Computed values

* carbon diffusion along the CSL heterointerface of Ru(0001) and N-terminated TiN(111), matched at 16:13 surface cells, rotated by 13.9°, TiN strained by 0.3% and 0.3%: r2SCAN meta-GGA (remark: this method missed its lab check; an idealized interface) energy of the substitutional C above the most stable state of C there 0.09 eV, energy of the interstitial C above the most stable state of C there 0.00 eV